Simulation summary

Y2Zr24O51 (space group Pmm2); r2SCAN; hole mass (along a): 1.2 m_e; hole mass (along b): 1.4 m_e
Li2ScPuS4 (space group No. 10); r2SCAN; hole mass (along b): 0.35 m_e; hole mass (along c): 1.1 m_e; hole mass (normal to the bc plane): 24 m_e
CaEr2S4 (space group Pnma); r2SCAN; hole mass (along c): 0.36 m_e; hole mass (along a): 1.6 m_e; hole mass (along b): 2.8 m_e
Li2AgCuBr4 (space group No. 31); r2SCAN+rVV10; hole mass (along a): 2.3 m_e; hole mass (along c): 9.3 m_e; hole mass (along b): 19 m_e
CaCu2V2O8 (space group P21/c); r2SCAN; hole mass (at 13° from c): 13 m_e; hole mass (along b): 22 m_e; hole mass (at 13° from the normal to the bc plane): 45 m_e
RaFe2Se3 (space group No. 6); r2SCAN+rVV10; hole mass (along c): 1.3 m_e; hole mass (along b): 7.4 m_e; hole mass (normal to the bc plane): 9.6 m_e
Ba2Y2Zn8O13 (space group No. 8); r2SCAN; hole mass (along b): 1.2 m_e; hole mass (along a): 2.2 m_e; hole mass (along c): 21 m_e
CuInHfSe2S (space group No. 63); r2SCAN; hole mass (along b): 0.25 m_e; hole mass (along c): 0.42 m_e; hole mass (along a): 1.0 m_e
C12H7CuN6O2 (space group No. 4); r2SCAN+rVV10; hole mass (along a): 6.8 m_e
β-bismuth orthotantalate; r2SCAN; hole mass (at 22° from c): 0.77 m_e; hole mass (at 21° from a): 1.7 m_e; hole mass (at 7° from the normal to the ac plane): 14 m_e
TlBiCoF6 (space group No. 143); r2SCAN+U; hole mass (in the ab plane): 7.2 m_e; hole mass (along c): 7.3 m_e
Rb3Cd2ZnF9 (space group No. 164); r2SCAN; hole mass (in the ab plane): 1.2 m_e; hole mass (along c): 1.2 m_e